First-principles data

theta-CuGa2, under biaxial strain of -1.5% in the (001) plane | r2SCAN | average DOS within approximately ±0.2 eV of the Fermi level: 0.238 states/eV per atom | average v_F: 11.38 10⁵ m/s | strain energy E_s: 3.915 meV per atom | avg. in-plane stress (+ = tension): -2.705 GPa
HfVNb2N4 (P2/m, No. 10), under biaxial strain of +0.8% in the (100) plane | PBE | average DOS within approximately ±0.2 eV of the Fermi level: 0.546 states/eV per atom | strain energy E_s: 1.730 meV per atom | avg. in-plane stress (+ = tension): 3.365 GPa
Ge7C (P-43m, No. 215), under biaxial strain of +3% in the (001) plane | PBEsol | average DOS within approximately ±0.2 eV of the Fermi level: 0.125 states/eV per atom | avg. in-plane stress (+ = tension): 3.690 GPa
Ta3SiC4 (P-43m, No. 215) | rev-vdW-DF2 | average DOS within approximately ±0.2 eV of the Fermi level: 0.552 states/eV per atom
PdPtAsI (P3m1) | PBE | average DOS within approximately ±0.2 eV of the Fermi level: 0.595 states/eV per atom
Nb4C2PS (P-6m2), -1.2% biaxial strain in the (0001) plane | SCAN | average DOS within approximately ±0.2 eV of the Fermi level: 0.403 states/eV per atom
ZrMoN2 (P-3m1, No. 164) | r2SCAN | average DOS within approximately ±0.2 eV of the Fermi level: 0.306 states/eV per atom | average v_F: 3.659 10⁵ m/s
SnCd3Se2Te2 (P4mm, No. 99), +1.6% strain along [110], no Poisson relaxation | PBE | average DOS within approximately ±0.2 eV of the Fermi level: 0.251 states/eV per atom
MnP-type RhGe | PBE | average DOS within approximately ±0.2 eV of the Fermi level: 0.483 states/eV per atom
WMoNi5Ir (Amm2, No. 38), lattice fixed to that of WMoRu5Ir | r2SCAN | average DOS within approximately ±0.2 eV of the Fermi level: 0.966 states/eV per atom
MgAgAs-type ErNiSb, under biaxial strain of -1.5% in the (001) plane | r2SCAN (remark: doubtful) | average DOS within approximately ±0.2 eV of the Fermi level: 0.298 states/eV per atom | near-E_F spin polarization: -81.05 %
Bi2IrAlO6 (P4/mmm, No. 123) | LAK | average DOS within approximately ±0.2 eV of the Fermi level: 0.169 states/eV per atom
Ag3Au3Sn2 (R-3m, No. 166) | PBEsol | average DOS within approximately ±0.2 eV of the Fermi level: 0.260 states/eV per atom
MoMn3Ge4 (R3, No. 146) | WC | average DOS within approximately ±0.2 eV of the Fermi level: 0.720 states/eV per atom | near-E_F spin polarization: 6.14 % | largest local spin magnetic moment μ_spin: 2.014 μ_B
LaPd2P2 (I4/mmm, No. 139) | rev-vdW-DF2 | average DOS within approximately ±0.2 eV of the Fermi level: 0.287 states/eV per atom
MnFe3 (P4/mmm, No. 123) | LDA | average DOS within approximately ±0.2 eV of the Fermi level: 1.180 states/eV per atom | near-E_F spin polarization: 39.72 % | largest local spin magnetic moment μ_spin: 2.096 μ_B
PtFeNiAl (F-43m) | r2SCAN | average DOS within approximately ±0.2 eV of the Fermi level: 0.806 states/eV per atom | average v_F: 3.502 10⁵ m/s | near-E_F spin polarization: -52.59 % | largest local spin magnetic moment μ_spin: 3.174 μ_B
TiWAgCu (P4mm, No. 99) | PBEsol | average DOS within approximately ±0.2 eV of the Fermi level: 0.992 states/eV per atom | average v_F: 2.667 10⁵ m/s
MoVS4, sheet | RPBE | average DOS within approximately ±0.2 eV of the Fermi level: 0.512 states/eV per atom
mackinawite (FeS) | r2SCAN+rVV10 | average DOS within approximately ±0.2 eV of the Fermi level: 0.451 states/eV per atom | average v_F: 3.590 10⁵ m/s | shear modulus (VRH average): 33.44 GPa | E_Hill: 84.19 GPa | single-crystal elastic constant C11: 174.2 GPa | single-crystal elastic constant C12: 116.2 GPa
W3Pt (Pm-3m, No. 221), lattice fixed to that of Fe3Pt | PBEsol | average DOS within approximately ±0.2 eV of the Fermi level: 0.599 states/eV per atom | average v_F: 8.118 10⁵ m/s | orientationally averaged unscreened plasma frequency: 9.654 eV | orientationally averaged ρλ figure of merit: 4.739 10⁻¹⁶ Ω m²
HgPbBi2 (P3m1, No. 156) | PBE | average DOS within approximately ±0.2 eV of the Fermi level: 0.303 states/eV per atom
Sc6InB2Sb (P4/mmm) | r2SCAN | average DOS within approximately ±0.2 eV of the Fermi level: 0.230 states/eV per atom
Be3InPSb2 (P-6m2, No. 187), lattice fixed to that of Be3InPAs2 | PBE | average DOS within approximately ±0.2 eV of the Fermi level: 0.230 states/eV per atom
ZrN (Fm-3m, No. 225), lattice fixed to that of TiN | optB88-vdW | average DOS within approximately ±0.2 eV of the Fermi level: 0.258 states/eV per atom | average v_F: 12.23 10⁵ m/s
NiMo (P2/m, No. 10), lattice fixed to that of NiFe | WC | average DOS within approximately ±0.2 eV of the Fermi level: 0.696 states/eV per atom
fcc In | PBE | average DOS within approximately ±0.2 eV of the Fermi level: 0.482 states/eV per atom | shear modulus (VRH average): 2.72 GPa | E_Hill: 7.97 GPa | single-crystal elastic constant C11: 36.90 GPa | single-crystal elastic constant C12: 36.56 GPa | single-crystal elastic constant C44: 8.27 GPa [measured: In (I4/mmm): shear modulus 3.6 GPa; In (face-centred tetragonal, I4/mmm): Young's modulus 10.8 GPa]
Y2RhZn (P4/mmm, No. 123) | WC (remark: doubtful) | average DOS within approximately ±0.2 eV of the Fermi level: 0.691 states/eV per atom | average v_F: 4.200 10⁵ m/s
Ru2FePb (Fm-3m, No. 225) | PBEsol (remark: doubtful) | average DOS within approximately ±0.2 eV of the Fermi level: 0.565 states/eV per atom | near-E_F spin polarization: 51.37 %
Ba2MnFeO6 (P4/mmm, No. 123) | PBEsol | average DOS within approximately ±0.2 eV of the Fermi level: 0.322 states/eV per atom | near-E_F spin polarization: 49.99 % | shear modulus (VRH average): 102.0 GPa | E_Hill: 252.1 GPa | single-crystal elastic constant C11: 263.1 GPa | single-crystal elastic constant C12: 105.5 GPa
TiTa2Nb2N5 (R3m, No. 160) | PBEsol | average DOS within approximately ±0.2 eV of the Fermi level: 0.460 states/eV per atom
rock-salt HfC (Fm-3m, No. 225), -3% strain along [001], no Poisson relaxation | PBEsol | average DOS within approximately ±0.2 eV of the Fermi level: 0.139 states/eV per atom | strain energy E_s: 20.42 meV per atom | axial stress under uniaxial loading (tensile positive): -18.89 GPa